Computed values

α-Ta2C [P-3m1, #164], Re_Ta center, 1 in 18
functional: r2SCAN+D3(BJ)-ATM
ΔE_sub: 1.36 eV

NbS [P3m1, #156], Zn_Nb center, 1 in 18
functional: r2SCAN meta-GGA
ΔE_sub: 1.78 eV

PbSe2 [I4/mcm, #140], Sb_Se center, 1 in 16
functional: DFT (PBEsol)
ΔE_sub: 0.75 eV

SrCaMnSe3 [Cmcm, #63], Ag_Mn center, 1 in 6
functional: HSE06 hybrid DFT
remark: not the ground state; doubtful: it includes the strain energy of another functional's geometry
ΔE_sub: 2.37 eV

Rb2Ag2GeS4 [C2/c, #15], Ca_Ag center (site 1 of 2), 1 in 8
functional: optPBE-vdW
remark: doubtful: it includes the strain energy of another functional's geometry
ΔE_sub: -2.09 eV

Ca2Mg3Ir [P63/mmc], Zr substituting for Ca, 1 in 12
functional: SG4
ΔE_sub: 0.15 eV

Sr2RuPt3Ge4 [P-4m2], Au substituting for Pt (4-fold site), 1 in 9
functional: r2SCAN+rVV10
remark: doubtful: it includes the strain energy of another functional's geometry
ΔE_sub: 1.24 eV

BaZn2GeSi [I4mm, #107], Sr_Ba center, 1 in 5
functional: r2SCAN+D3(BJ)
ΔE_sub: 0.07 eV